DFT results

formula  case  method  remark  E$_{rel}$ (rutile reference) [meV per formula unit]
anatase TiO$_{2}$ co-doped with 2 Y and 1 W on Ti sites per 8 formula units  most stable of the configurations tested, unstressed  DFT (LDA)  the same calculation in r2SCAN+rVV10 missed its lab check; the anatase cell is partly reconstructed; these methods wrongly put other TiO2 phases below rutile  -101.5
α-PbO$_{2}$-type TiO$_{2}$ with 1 Sc and 1 Ta both substituting for Ti per 16 formula units  most stable of the configurations tested, unstressed  DFT-PBEsol  the same calculation in r2SCAN+rVV10 missed its lab check; these methods wrongly put other TiO2 phases below rutile; the α-PbO2-type cell's phonons weren't tested  -24.9
α-PbO$_{2}$-type TiO$_{2}$ supercell (16 formula units) containing 4 F on the O sublattice and 1 titanium vacancy  most stable of the configurations tested, unstressed  DFT-PBEsol  the same calculation in r2SCAN+rVV10 missed its lab check; these methods wrongly put other TiO2 phases below rutile; the α-PbO2-type cell's phonons weren't tested  -15.9
anatase TiO$_{2}$ co-doped with 1 Al and 1 V on Ti sites per 16 formula units  most stable of the configurations tested, unstressed  r2SCAN+rVV10  this method missed its lab check; these methods wrongly put other TiO2 phases below rutile  19.0
anatase TiO$_{2}$ co-doped with 1 Be and 2 Ta on Ti sites per 8 formula units  most stable of the configurations tested, unstressed  r2SCAN+rVV10  this method missed its lab check; the rutile cell is partly reconstructed; these methods wrongly put other TiO2 phases below rutile  70.4
baddeleyite-type TiO2 with 4 Hf for Ti in 8 formula units  a single unstressed quasi-random cell  r2SCAN+rVV10  not checked against measurements; functionals give different forms of the baddeleyite-type cell; these methods wrongly put other TiO2 phases below rutile; the baddeleyite-type cell's phonons weren't tested  -82.1
TiO$_{2}$:Ce (α-PbO$_{2}$ structure, 4 Ce_Ti in the 8-f.u. cell)  a single unstressed quasi-random cell  DFT-PBEsol  the same calculation in r2SCAN+rVV10 missed its lab check; the rutile cell is partly reconstructed; the α-PbO2-type cell is probably only metastable; the α-PbO2-type cell is partly reconstructed; these methods wrongly put other TiO2 phases below rutile; the α-PbO2-type cell's phonons weren't tested  -135.5
α-PbO$_{2}$-type TiO$_{2}$ with 1 Er and 1 Ta both substituting for Ti per 8 formula units  most stable of the configurations tested, unstressed  r2SCAN+rVV10  this method missed its lab check; the α-PbO2-type cell is partly reconstructed; these methods wrongly put other TiO2 phases below rutile; the α-PbO2-type cell's phonons weren't tested  -83.2
α-PbO2-type TiO2 with 1 Sc for Ti and 1 Cl for O in 8 formula units  lowest arrangement found, stress-free  r2SCAN+rVV10  this method missed its lab check; these methods wrongly put other TiO2 phases below rutile; the α-PbO2-type cell's phonons weren't tested  32.2
anatase TiO$_{2}$:Zn (2 Zn replacing Ti, 2 O vacancies, 8-formula-unit cell)  most stable of the configurations tested, unstressed  r2SCAN+rVV10  this method missed its lab check; the rutile cell is probably only metastable; the anatase cell is probably only metastable; the anatase cell is partly reconstructed; these methods wrongly put other TiO2 phases below rutile  -153.5
α-PbO$_{2}$-type TiO$_{2}$ supercell (16 formula units) containing 2 Lu on the Ti sublattice and 1 oxygen vacancy  most stable of the configurations tested, unstressed  r2SCAN+rVV10  this method missed its lab check; the rutile cell can't hold a distortion that may lower it; the α-PbO2-type cell is partly reconstructed; these methods wrongly put other TiO2 phases below rutile; the α-PbO2-type cell's phonons weren't tested  -27.1
anatase TiO$_{2}$ co-doped with 1 Ca and 2 Ta on Ti sites per 16 formula units  most stable of the configurations tested, unstressed  DFT-PBEsol  the same calculation in r2SCAN+rVV10 missed its lab check; the rutile cell can't hold a distortion that may lower it; these methods wrongly put other TiO2 phases below rutile  -42.9
anatase TiO2 with 2 Al for Ti and 1 O vacancy in 8 formula units  one quasi-random cell, stress-free  DFT (LDA)  the same calculation in r2SCAN+rVV10 missed its lab check; the anatase cell is partly reconstructed; these methods wrongly put other TiO2 phases below rutile  -66.5
Er-doped anatase TiO$_{2}$ with 2 Er substituting for Ti and 1 oxygen vacancy per 12 formula units  most stable of the configurations tested, unstressed  DFT (LDA)  the same calculation in r2SCAN+rVV10 missed its lab check; the rutile cell can't hold a distortion that may lower it; these methods wrongly put other TiO2 phases below rutile  -40.7
TiO$_{2}$:Ce (α-PbO$_{2}$ structure, 2 Ce_Ti in the 8-f.u. cell)  a single unstressed quasi-random cell  DFT-PBEsol  the same calculation in r2SCAN+rVV10 missed its lab check; the rutile cell is partly reconstructed; the α-PbO2-type cell is partly reconstructed; these methods wrongly put other TiO2 phases below rutile; the α-PbO2-type cell's phonons weren't tested  -101.7
Pb-doped anatase TiO$_{2}$ with 1 Pb substituting for Ti and 1 oxygen vacancy per 16 formula units  most stable of the configurations tested, unstressed  HSE06 on r2SCAN+rVV10 geometries  the same calculation in r2SCAN+rVV10 missed its lab check; the rutile cell is partly reconstructed; the rutile cell can't hold a distortion that may lower it; these methods wrongly put other TiO2 phases below rutile  -85.0
16-formula-unit anatase TiO$_{2}$ cell containing 1 Ta_Ti and 1 N_O  most stable of the configurations tested, unstressed  DFT (LDA)  the same calculation in r2SCAN+rVV10 missed its lab check; these methods wrongly put other TiO2 phases below rutile  -37.8
α-PbO$_{2}$-type TiO$_{2}$ supercell (16 formula units) containing 2 B on the Ti sublattice and 1 oxygen vacancy  most stable of the configurations tested, unstressed  DFT (LDA)  the same calculation in r2SCAN+rVV10 missed its lab check; these methods wrongly put other TiO2 phases below rutile; the α-PbO2-type cell's phonons weren't tested  7.4
α-PbO2-type TiO2 with 1 Al for Ti and 1 Cl for O in 8 formula units  lowest arrangement found, stress-free  HSE06 on r2SCAN+rVV10 geometries  the same calculation in r2SCAN+rVV10 missed its lab check; these methods wrongly put other TiO2 phases below rutile; the α-PbO2-type cell's phonons weren't tested  17.9
α-PbO2-type TiO2 with 1 Ge for Ti in 8 formula units  stress-free  r2SCAN+rVV10  this method missed its lab check; these methods wrongly put other TiO2 phases below rutile; the α-PbO2-type cell's phonons weren't tested  -26.7
TiO$_{2}$:Si (α-PbO$_{2}$ structure, 1 Si_Ti in the 8-f.u. cell)  under stress-free conditions  HSE06 on r2SCAN+rVV10 geometries  the same calculation in r2SCAN+rVV10 missed its lab check; these methods wrongly put other TiO2 phases below rutile; the α-PbO2-type cell's phonons weren't tested  -5.0
anatase-phase GeO$_{2}$  under stress-free conditions  HSE06 on r2SCAN+rVV10 geometries  the same calculation in r2SCAN+rVV10 missed its lab check  201.1
α-PbO2-type TiO2 with 1 Ca for Ti and 2 F for O in 8 formula units  lowest arrangement found, stress-free  HSE06 on r2SCAN+rVV10 geometries  the same calculation in r2SCAN+rVV10 missed its lab check; these methods wrongly put other TiO2 phases below rutile; the α-PbO2-type cell's phonons weren't tested  -20.6
α-PbO$_{2}$-type TiO$_{2}$ supercell (8 formula units) containing 1 Mg on the Ti sublattice and 1 oxygen vacancy  most stable of the configurations tested, unstressed  DFT-PBEsol  the same calculation in r2SCAN+rVV10 missed its lab check; these methods wrongly put other TiO2 phases below rutile; the α-PbO2-type cell's phonons weren't tested  7.4